First-principles data

| crystal | system | method | remark | Arrhenius activation energy of the reaction from the adsorbed state (250 °C) [eV] | log10 of the prefactor of the reaction from the adsorbed state in s⁻¹ (250 °C) | log10 of the rate constant of the reaction from the adsorbed state in s⁻¹ (250 °C) | log10 of the reaction probability per collision (250 °C) |
|---|---|---|---|---|---|---|---|
| amorphous SiO2 with 4.1 OH/nm² | reaction [C4H9O3P]H* + HfI4 → [C4H9O3P]HfI3* + HI at a full inhibitor layer of butylphosphonic acid (bound by BuPO3H2 + OH* → PC4H10O3* + H2O; 3.4 per nm²), 1.45 nm² supercell, gas pressure 10 Pa | transition-state theory on r2SCAN+rVV10 | not checked against measurements; one patch of a glass that a learned potential made; the slab has a lower form; with estimated vibrations | 0.23 | 13.1 | 10.9 | 0.0 |